Calculated properties

crystal  case  theory  shortest As-Si distance from the solute [Å]  shortest As-Ni distance from the solute [Å]  Bader charge of the As solute [e]  Voronoi volume of the As solute [Å³]
As substituting for Si at the Σ3 (111)[1-10] symmetric tilt boundary in fluorite NiSi2  ground-state solute position, one solute per 0.88 nm² of boundary  r2SCAN  2.41  2.41  -0.34  19.3